DFT results

DFT-PBEsol gives AgBa2CuSc2Se6 [Pm, no. 6] a CBM effective mass of 0.49 m_e.

DFT (LDA) predicts that a two-dimensional crystal of SSeW [Pm, no. 6] (4 layers thick) has a CBM effective mass of 0.45 m_e.

hybrid DFT (HSE06) gives Ba2InGaO5 [Cm] a CBM effective mass of 0.34 m_e.

DFT (LDA) predicts that Li2TlCl3 [P-4m2] has a CBM effective mass of 0.43 m_e.

LAK predicts that TlHgInBr6 [P312] (remark: doubtful) has a CBM effective mass of 0.69 m_e.

DFT (LDA) gives Mg4TeSeCl4 [C2/m] a CBM effective mass of 0.44 m_e.

HISS+SOC gives Al2Cs2P2S [C2/m, no. 12] a CBM effective mass of 0.40 m_e.

r²SCAN+rVV10 predicts that Cl4Pt2STe [P1, no. 1] has a CBM effective mass of 0.79 m_e.

MS1 gives a sheet of MgI2 [R-3m] (1 layer) a CBM effective mass of 0.40 m_e.

DFT (LDA) predicts that a two-dimensional crystal of HfS4Se2Sn2 [C2/m, no. 12] (3 layers thick) (remark: doubtful: the gap is so narrow that the bands may be inverted) has a CBM effective mass of 0.58 m_e.

DFT (r2SCAN) gives Ge4Sn4SeSTe6 [I4mm] a CBM effective mass of 0.22 m_e.

DFT (r2SCAN) predicts that Al3As4GaIn2Sb2 [P1, no. 1] has a CBM effective mass of 0.08 m_e.

BEEF-vdW gives lithium aluminum disulfide (LiAlS2) [I-42d, no. 122] a CBM effective mass of 0.45 m_e.

TASK gives AsNOTh2 [P2/m, no. 10] a CBM effective mass of 0.79 m_e.

r²SCAN+D4+SOC predicts that LiAg3Cl4 [I-42m] has a CBM effective mass of 0.40 m_e.

sX-LDA gives RbNbI4Cl2 [P-1] (remark: doubtful) a CBM effective mass of 1.08 m_e.

OFR2 gives KMgSbBr4Cl2 [C2] (remark: doubtful) a CBM effective mass of 0.99 m_e.

vdW-DF-cx predicts that ordered Sr0.5Ca0.5Mg2O3 [C2, no. 5] has a CBM effective mass of 0.33 m_e.

HSE12 predicts that Cd3HgS4 [Amm2] has a CBM effective mass of 0.15 m_e.

DFT (r2SCAN) gives SrPb4SeS4 [Imm2] (remark: doubtful) a CBM effective mass of 0.40 m_e.

r²SCAN+rVV10 gives In4Se3S [P2/m] a CBM effective mass of 0.14 m_e.

PBEsol+D3(BJ) gives Cs5HF4 [I4/m] a CBM effective mass of 0.77 m_e.

DFT (r2SCAN) gives AgCaLaTe3 [P21/m, no. 11] a CBM effective mass of 0.42 m_e.

TM predicts that AlBiCa2O6 [P21/c, no. 14] has a CBM effective mass of 0.61 m_e.